First-principles data

r2SCAN molecular dynamics run on clean Mo(110), one impact of a neutral 25 eV Ar atom, incidence: normal, aim offset: 0.1 Å from the highest Mo, impact parameters: 0.10 Å (Mo, top) and 1.47 Å (Mo, 2.1 Å below top), slab: 0 K, depth origin: highest host atom (negative = above) (remark: one trajectory, not a mean) finished: projectile depth at 41.7 fs = -1.82 Å, projectile depth at 53.7 fs = -2.47 Å, projectile depth at 65.3 fs = -3.10 Å, projectile depth at 76.8 fs = -3.74 Å
r2SCAN molecular dynamics run on p(2×2)-reconstructed clean Si(100) with buckled dimers, one impact of a neutral 25 eV Br atom, target at 0 K, bombarded at normal incidence, line of incidence 1.79 Å from Si in the surface plane and 0.84 Å from Si 1.4 Å beneath it, depth zero at the highest host atom, negative on the vacuum side (remark: one trajectory, not a mean) finished: projectile depth at 1.1 fs = -3.51 Å, projectile depth at 9.1 fs = -2.88 Å, projectile depth at 17 fs = -2.25 Å, projectile depth at 24.8 fs = -1.62 Å, projectile depth at 32.6 fs = -0.99 Å, projectile depth at 38.5 fs = -0.54 Å
r2SCAN molecular dynamics run on Cl-terminated Si0.5Ge0.5(100)-(2×1) (one Cl per dimer atom), one impact of a neutral 50 eV Ar atom, incident normally, aim point 0.1 Å from the uppermost atom, Cl, path passing Cl 2.0 Å above the top at 0.10 Å and Ge at the top at 0.75 Å, slab at 0 K, at the instant the projectile feels the largest force (remark: the slab is thin for this impact; one trajectory, not a mean) finished: vertical distance of the projectile below the host's top atom (negative above it) = -3.14 Å
r2SCAN molecular dynamics run on reconstructed β-Si3N4(0001) without any termination, one impact of a neutral 5 eV Cl atom, normal incidence, aimed 0.1 Å from the highest Si atom, along a line passing 0.10 Å from Si 0.6 Å below the top and 1.66 Å from N at the top, slab at 0 K, depths measured down from the host's highest atom, negative above it (remark: one trajectory, not a mean) finished: projectile depth at 1.3 fs = -3.18 Å, projectile depth at 13 fs = -2.55 Å, projectile depth at 24.4 fs = -1.92 Å, projectile depth at 36 fs = -1.30 Å, projectile depth at 40.4 fs = -1.14 Å, projectile depth at 76.9 fs = -1.45 Å
r2SCAN molecular dynamics run on clean W(110), one impact of a neutral 5 eV H atom, target at 0 K, bombarded at normal incidence, line of incidence 0.87 Å from W in the surface plane and 0.84 Å from W 2.1 Å beneath it, depth zero at the highest host atom, negative on the vacuum side (remark: one trajectory, not a mean; leaves out the loss to the electrons, which may be larger) finished: projectile depth at 0.3 fs = -2.71 Å, projectile depth at 2.1 fs = -2.08 Å, projectile depth at 3.8 fs = -1.44 Å, projectile depth at 5.7 fs = -0.83 Å, projectile depth at 6 fs = -0.76 Å, projectile depth at 7.8 fs = -0.53 Å